Simulation summary

Q: What does DFT (r2SCAN) give for Ba2MgIn3 (space group Cm)?
A: The theoretical band gap is 0.00 eV.

Q: What does DFT (r2SCAN) give for Sc2AgGa (space group Fm-3m)?
A: The mean Bader charge (Sc) is 1.50 e, the mean Bader charge (Ag) is -1.41 e and the mean Bader charge (Ga) is -1.59 e.

Task: estimate the hybrid DFT (HSE06) result for Cs$_2$KNbPo$_4$ (space group I$\bar{4}$2m).
Answer: theoretical band gap 1.51 eV

Task: estimate the DFT (r2SCAN) result for YMnIrGe$_2$ (space group I$\bar{4}$m2).
Answer: plasma frequency 2.41 eV, rms Fermi velocity 3.40 ×10⁵ m/s and resistivity times mean free path 31.3 ×10⁻¹⁶ Ω m²

Q: What does DFT (r2SCAN) give for BaPdGe$_2$ (space group Cmcm)?
A: The reflectance (450 nm) is 38 %, the reflectance (550 nm) is 43 %, the reflectance (633 nm) is 50 % and the reflectance (650 nm) is 50 %.

Q: What does r2SCAN+rVV10 give for WTe$_3$SeBr (space group P$\bar{1}$)?
A: The quadrupole coupling size (Br) is 203 MHz and the highest NQR line (Br) is 104 MHz.

Q: What does DFT (r2SCAN) give for MgCo$_6$Ga$_5$ (space group Immm)?
A: The field gradient Vzz (Mg) is -0.08 ×10²¹ V/m², the field gradient's asymmetry (Mg) is 0.16, the quadrupole coupling size (Mg) is 0.391 MHz and the highest NQR line (Mg) is 0.117 MHz.

Q: What does r2SCAN+rVV10 give for KHCl$_2$ (space group I4/mcm)?
A: The energy of formation is -1.50 eV/atom.

Task: estimate the r2SCAN+rVV10 result for LiBaSb (space group P63/mmc).
Answer: distance to the next valence band 0.00 eV

Q: What does DFT (r2SCAN) give for Fe$_2$Ni$_2$PdPt$_2$ (space group C2/m)?
A: The bulk modulus is 208 GPa.

Task: estimate the DFT (r2SCAN) result for La$_2$HfO$_5$ (space group Cmcm).
Answer: energy above hull 107 meV/atom, cohesive energy 7.24 eV/atom, density 6.34 g/cm³ and formation energy with spin-orbit coupling -3.689 eV/atom

Q: What does DFT (r2SCAN) give for Hf$_6$N (space group P$\bar{3}$1m)?
A: The unscreened plasma energy of free electrons is 2.43 eV, the least unscreened plasma energy over polarisations is 2.14 eV, the lowest plasmon is 9.34 eV, the sunlight absorbed by an opaque piece is 45 %, the daylight through a 10 nm film is 21 % and the width of hyperbolic range is 0.00 eV.

Task: estimate the DFT (r2SCAN) result for Sc2MnFe5B2 (space group P4/mbm).
Answer: volume 12.0 Å³/atom

Q: What does r2SCAN+U give for KMnAlO$_4$ (space group P2/m)?
A: The energy of formation is -2.48 eV/atom.

Task: estimate the DFT (r2SCAN) result for Rh$_2$PtCu (space group R3m).
Answer: states at the Fermi level 1.25 per eV per atom

Task: estimate the r2SCAN + spin-orbit coupling result for ordered Ba$_2$AsI$_{0.5}$Br$_{0.5}$ (space group P2/m).
Answer: r2SCAN gap with the coupling 1.34 eV